Computed values

| formula | case | method | remark | thermodynamic threshold energy at 0 K [eV] |
|---|---|---|---|---|
| gas-phase electron-impact dissociative ionization OsI + e⁻ → Os⁺ + I + 2e⁻ | - | B2GP-PLYP-D3(BJ)//ωB97X-D3(BJ) | not checked against measurements | 10.81 |
| the gas-phase dissociative electron attachment e⁻ + SeEtCl → SeCl + C2H5⁻ | - | r2SCAN-D4//ωB97X-D3(BJ) | not checked against measurements | 2.82 |
| appearance of H⁺ from gaseous IrH2Cl2 under electron impact (co-products: IrHCl2 + 2 e⁻) | - | PBE0-D3(BJ)//ωB97X-D3(BJ) | not checked against measurements | 16.32 |
| the gas-phase dissociative ionization e⁻ + C2F5CH=CH2 → CF3CFCHCH2 + F⁺ + 2 e⁻ | parent molecule: 3,3,4,4,4-pentafluoro-1-butene | B2GP-PLYP-D3(BJ)//ωB97X-D3(BJ) | this method's mean absolute error is over its lab check's limit | 21.72 |
| gas-phase dissociative electron attachment e⁻ + GeCl3(NHMe) → GeCl2(NHMe) + Cl⁻ | - | B2GP-PLYP-D3(BJ)//ωB97X-D3(BJ) | not checked against measurements | 0.30 |
| gas-phase dissociative ionization e⁻ + AlCl2(hfac) → AlCl(hfac)⁺ + Cl + 2 e⁻ | hfac: hexafluoroacetylacetonato | r2SCAN-D4//ωB97X-D3(BJ) | not checked against measurements | 11.88 |
| gas-phase reaction e + Os(OH)3 → OH⁺ + Os(OH)2 + 2e | - | PBE0-D3(BJ)//ωB97X-D3(BJ) | not checked against measurements; includes a large, rough spin-orbit shift; a ground state's spin is unsure | 16.44 |
| electron-attachment-induced OH loss from gas-phase TeO(OH)2 giving TeO(OH)⁻ | - | r2SCAN-D4//ωB97X-D3(BJ) | not checked against measurements | 1.55 |
| SbO(OH)⁺ + O + 2e⁻ channel in electron ionization of gaseous SbO2(OH) | - | r2SCAN-D4//ωB97X-D3(BJ) | not checked against measurements | 12.03 |
| gas-phase dissociative ionization e⁻ + PCl2(NHMe) → PCl(NHMe) + Cl⁺ + 2 e⁻ | - | ωB97M-V//ωB97X-D3(BJ) | not checked against measurements | 16.56 |
| gas-phase dissociative ionization e⁻ + HfMe(NMe2) → HfMe⁺ + NMe2 + 2 e⁻ | - | B2GP-PLYP-D3(BJ)//ωB97X-D3(BJ) | not checked against measurements; the spin-orbit correction may lower a closed shell slightly too much | 10.49 |
| gas-phase ion-pair formation e⁻ + WO2(NMe2)2 → WO2(NMe2)⁻ + NMe2⁺ + e⁻ | - | B2GP-PLYP-D3(BJ)//ωB97X-D3(BJ) | not checked against measurements; a ground state's spin is unsure; the ion is taken intact, though it has a lower isomer | 11.12 |
| gas-phase ion-pair formation e⁻ + Ta(NtBu)Br3 → Ta(NtBu)Br2⁺ + Br⁻ + e⁻ | - | B2GP-PLYP-D3(BJ)//ωB97X-D3(BJ) | not checked against measurements | 8.57 |
| gas-phase dissociative ionization e⁻ + TaO(OMe) → Ta(OMe) + O⁺ + 2 e⁻ | - | CCSD(T)//ωB97X-D3(BJ) | not checked against measurements; spin-contaminated | 21.70 |
| gas-phase dissociative ionization e⁻ + PtMe3 → PtMe2 + CH3⁺ + 2 e⁻ | - | ωB97M-V//ωB97X-D3(BJ) | not checked against measurements | 11.04 |
| the gas-phase dissociative electron attachment e⁻ + IrO2Cl2 → IrO2Cl + Cl⁻ | - | B2GP-PLYP-D3(BJ)//ωB97X-D3(BJ) | not checked against measurements; spin-contaminated | -2.60 |
| gas-phase dissociative ionization e⁻ + InBr3(SMe2) → InBr2(SMe2) + Br⁺ + 2 e⁻ | - | r2SCAN-D4//ωB97X-D3(BJ) | not checked against measurements | 15.19 |
| gas-phase ion-pair formation e⁻ + Rh(C5Me5)(CO) → Rh(C5Me5)⁻ + CO⁺ + e⁻ | - | B2GP-PLYP-D3(BJ)//ωB97X-D3(BJ) | not checked against measurements; a ground state's spin is unsure | 15.98 |
| electron-impact cracking of FeCl(CO) gas to FeCl⁺ + CO + 2e⁻ | - | PBE0-D3(BJ)//ωB97X-D3(BJ) | not checked against measurements | 9.66 |
| gas-phase dissociative ionization e⁻ + InMe2(nPr) → InMe(nPr)⁺ + CH3 + 2 e⁻ | - | PBE0-D3(BJ)//ωB97X-D3(BJ) | not checked against measurements | 8.23 |
| electron-impact cracking of RuI(CO)4 gas to RuI(CO)3⁺ + CO + 2e⁻ | - | PBE0-D3(BJ)//ωB97X-D3(BJ) | not checked against measurements | 9.11 |
| loss of H⁻ from FeH2(CO) on gas-phase electron attachment to leave neutral FeH(CO) | - | PBE0-D3(BJ)//ωB97X-D3(BJ) | not checked against measurements; a ground state's spin is unsure | 1.10 |
| gas-phase dissociative electron attachment e⁻ + SiH2(OEt) → SiH2 + OEt⁻ | - | B2GP-PLYP-D3(BJ)//ωB97X-D3(BJ) | not checked against measurements | 2.20 |
| the gas-phase dissociative ionization e⁻ + B(NMe2) → B + NMe2⁺ + 2 e⁻ | - | CCSD(T)//ωB97X-D3(BJ) | not checked against measurements; a ground state's spin is unsure; the ion is taken intact, though it has a lower isomer | 14.08 |